Calculated properties

Crystal	Case	Theory	Remark	E_b(H) at constant q = 0 (vs. free H atom, E_b > 0 means bound) [eV]	Energy gained on binding a free hydrogen atom when the Fermi level lies at the valence band maximum of germanium [eV]	Energy gained on binding a free hydrogen atom when the Fermi level lies at germanium mid-gap [eV]	Binding energy referenced to a single H atom in vacuum (n-type limit with E_F at the Ge CBM, positive for exothermic binding) [eV]
H-decorated •Ge≡Ge_3 center in the near-interface region of a HfO₂/Ge(001) stack	0.4 Å into the germanium from its upper (001) interface with HfO₂ (interface 1)	HISS	one site in one model; a lower structure may be missing; not checked against measurements	2.89	2.89	2.78	2.31